Simulation summary

crystal	space group	case	method	remark	result
hydroxylated hexagonal La2O3(0001), with 10.0 OH per nm²	-	Ti atom (in C4H12N2Ti; bonded to 2 N, and to 2 O of the surface) of the adsorbed product of the step O-H* + O-Ti(NMe2)3* → (O)2Ti(NMe2)2* + HNMe2 (earlier: Ti(NMe2)4 binds at O-H and loses NMe2 as HNMe2), coverage 0.83 per nm²	r²SCAN on r²SCAN+rVV10 geometries	one of several forms of this termination; the surface is metastable, as it has a lower form; the product may have lower forms; a little less sure, as it converged slowly	Bader charge on Ti in the core-hole state, including the charge of the hole 1.86 e; screening electrons gained by the adsorbate with the core hole (Bader count, which overstates charge transfer) 0.63
Si	-	defect pair of a substitutional tellurium atom and a substitutional germanium atom (Te_Si–Ge_Si), charge +1, spin 1/2, about C3v symmetry, nucleus: Si with 3 Si at 2.33 to 2.34 Å and 1 Te at 2.64 Å, 4.39 Å from the atom with the most spin, mean of 3 alike	DD-PBE0 on HSE06 geometries	probably depends on the cell's size; sensitive to the k-mesh	atomic spin population (Voronoi partitioning) 0.078 electrons
isolated P atom on free-standing pristine single-layer 1H-MoS₂	-	-	rev-vdW-DF2 on r²SCAN+rVV10 geometries	r2SCAN+rVV10 missed the one such barrier measured; partly strain, at r2SCAN+rVV10's lattice constant	energy at the translocation transition state referenced to the gas-phase atom 2.07 eV
hydroxylated m-HfO₂(1̄11) slab with 2.3 singly coordinated and 2.3 bridge-bonded OH groups per nm² of surface	-	surface Hf atom (bonded to 6 O, and to O of the adsorbate; 1.5 Å below the adsorbate-free surface's top heavy atom) beside the adsorbed product of the step O-HfBr3* + H2O → O-HfBr2(OH)* + HBr (earlier: HfBr4 binds at O-H and loses Br as HBr), coverage 0.76 per nm²	PBEsol ΔSCF on r²SCAN+rVV10 geometries	its lab check passed, but had no case like this; its calibration, in a metal, may not carry over; the product may have lower forms; less sure for a transition metal in a compound	Hf 4f7/2 BE (vs. E_vac of the adsorbate-free surface, one-point calibration to experiment) 21.12 eV
Ge(100)-(2×1), with one F on each dimer atom	-	etch step (*Ge)GeF3 + F2(g) → *GeF + GeF4(g) (F2 breaking the last Ge-Ge back bond; once the site has reacted with 2 F2), 1.28 nm² cell	HSE06-D3(BJ)//r²SCAN+rVV10	its k-points omit Γ, so the gap may be too wide; may include the relief of strain in an etched pit	calculated band gap Eg of the thin slab after reaction (surface states included, any gas-phase product removed) 1.82 eV; top of the slab's occupied states relative to vacuum at the end of the step, with any evolved gas removed -7.64 eV; lowest unoccupied energy level of the slab relative to vacuum after the reaction step and removal of any gaseous product -5.82 eV
one CH₄ molecule on free-standing monolayer h-BN with a 13-atom hole (the three rings about one B) whose 9 rim atoms each carry one H	-	-	rev-vdW-DF2 on r²SCAN+rVV10 geometries	r2SCAN+rVV10 missed its lab check on the few such cases measured; partly strain, at r2SCAN+rVV10's lattice constant	barrier to pass through the sheet from its deepest physisorption well 0.059 eV
YAl3N4	Cm	Rh on Y's site, an ordered alloy	DD-RSH-CAM	a charge may not be stable; the carriers may be the host's own	maximum stable charge state, q_max 4 e
wurtzite AlN	P63mc	Y on Al's site next to interstitial N, charge +2, spin 1/2, about C1 symmetry	HSE06	-	total spin population on the Al atoms 0.07 electrons; total spin population on the N atoms 0.92 electrons; total spin population on the Y atoms 0.01 electrons
cyclo[CH₂CH₂CH₂CH₂CH₂]* → cyclo[CH₂CH₂CH₂CH₂CH]* + H* on the Si-terminated HfSi(210) surface (b < c < a setting)	-	-	RPBE//rev-vdW-DF2	-	forward barrier Ea,fwd, referenced to the adsorbed reactant 1.39 eV; TS energy vs. gas-phase reactant 1.46 eV
wurtzite GaN	P63mc	O on N's site next to a vacancy of Ga, net spin 1 μB at charge +1 and 2 μB at charge 0	DD-r²SCAN	the spin is unsure; may be a broken-symmetry spin state; the carrier's state changes on the way, so the curve is extrapolated; the carrier changes its orbital on the way; such barriers missed their lab check, and real ones can be far lower	activation barrier for capture of an electron at charge +1, Marcus model 1.56 eV
fluorinated hexagonal (wurtzite) ZnO(101̄0) with a surface F density of 11.9 nm⁻²	-	F atom (in FXe; bonded to Xe) of reacted XeF2 (split into FXe (on O) and F (on Zn)), coverage 0.75 per nm²	HSE06 ΔSCF on r²SCAN+rVV10 geometries	not checked against measurements; the surface is metastable, as it has a lower form; other products may be lower; less sure, as electrons probably drifted into a level that the hole pulls down	F 1s binding energy minus that of F bonded to Xe in gaseous XeF₂ -1.10 eV
single carbon atom on the (100) face of molybdenum	-	-	PBEsol	probably depends on the cell's size	d_min(adatom–Mo) at the lowest-energy adsorption site 2.13 angstrom; had at the global-minimum site (zero at the clean surface's outermost atom) 0.60 angstrom; Bader charge in the most favourable adsorption site -1.29 e; adatom local spin magnetic moment, magnitude, by Hirshfeld analysis at the energetically most favorable site 0.00 μB
B₂Nb	P6/mmm, hexagonal	palladium interstitial (Pdᵢ)	RPBE on r²SCAN geometries	not checked against measurements; it pushes an atom of B off its site	dissolution energy of Pd, referenced to bulk Pd 6.67 eV
MgSe₄Zn₃	P4̄3m, cubic	indium substitutional on zinc (In_Zn), an ordered alloy	r²SCAN with HSE06 band edges	a further charge may be stable; this method missed its lab check	maximum stable charge state, q_max 1 e; q_min (lowest stable charge state) 0.00 e
NO adlayer on Al-terminated NiAl(100)	-	1.0 nm² cell	optB88-vdW//rev-vdW-DF2	not checked against measurements	mean adsorption energy per adsorbate at 1.0 per nm² (negative values mean binding) -4.13 eV; mean adsorption energy per adsorbate at 3.0 per nm² (negative values mean binding) -3.99 eV; mean adsorption energy per adsorbate at 6.0 per nm² (negative values mean binding) -3.91 eV
a-Al₂O₃/bixbyite In₂O₃(001)	-	added Mg atom (bonded to 5 O at 2.10 to 2.22 Å and 1 H at 2.14 Å; 3.7 Å into the bixbyite In2O3 from the interface) at Mg on In's site with added H (charge 0; 3.8 Å into the bixbyite In2O3 from the interface) in a stack	r²SCAN ΔSCF on HSE06 geometries	atoms' shifts narrowly missed their lab check; one small model of the interface	core-level Mg 2p binding energy (from the valence band maximum of bixbyite In2O3, calibrated to one measured line) 47.75 eV